{"compound": "bilayer of GaSe-type Ga2SeTe (Te-Ga-Ga-Se from the bottom) on SnSe2 midway between AbC AbbA and AbC BccB stacking", "system": "stacking listed bottom to top, anions in uppercase, layers strained to a common in-plane lattice constant", "method": "HSE06-D3(BJ) on r2SCAN+rVV10 geometries", "remark": "not checked against measurements; sensitive to the layer spacing, which this method didn't relax", "energy relative to AbC AbbA stacking [meV per unit cell]": 34.85}
{"compound": "bilayer of GaSe-type GaInSe2 (Se-Ga-In-Se from the bottom) on ZrSe2 midway between AbC AbbA and AbC BccB stacking", "system": "stacking listed bottom to top, anions in uppercase, layers strained to a common in-plane lattice constant", "method": "rev-vdW-DF2", "remark": "not checked against measurements; sensitive to the choice of valence shells", "energy relative to AbC AbbA stacking [meV per unit cell]": 28.44, "van der Waals gap (distance between facing atomic planes) [angstrom]": 3.214}
{"compound": "bilayer of GaSe-type GaInS2 (S-In-Ga-S from the bottom) on SnSe2 in AbC BccB stacking", "system": "stacking listed bottom to top, anions in uppercase, layers strained to a common in-plane lattice constant", "method": "optB86b-vdW", "remark": "not checked against measurements; sensitive to the choice of valence shells", "energy relative to AbC AbbA stacking [meV per unit cell]": 5.58, "van der Waals gap (distance between facing atomic planes) [angstrom]": 3.060}